Simulation summary

## adsorbed RuH(PF$_2$) on Ru(0001)
r²SCAN+rVV10//rev-vdW-DF2 results
remark: the same calculation in rev-vdW-DF2 missed its lab check
formation energy (against Ru(s), HF(g), PH3(g) and H2(g)): -2.38 eV

## amorphous In-Zn oxide (In:Zn = 1:2), In atom (with a share of the trapped electrons; neighbours O at 2.08, 2.13, 2.20 and 2.26 Å; nearest metal In at 2.82 Å; 4.81 Å from the defect) at an O vacancy holding one H (charge -1; as H on metal; the missing O was bonded to 1 In and 2 Zn; nearest metals Zn at 1.8 Å, Zn at 2.0 Å, In at 2.2 Å, In at 3.2 Å and Zn at 3.3 Å)
LAK on r²SCAN geometries results
remark: such values missed their lab check, which had only other elements; a learned potential made the glass; it may ionize in a larger cell; metals trap two of the electrons, and in HSE06 such forms are almost never as stable as charge +1
quadrupole coupling C_Q of ¹¹⁵In: 243 MHz
field-gradient asymmetry η: 0.75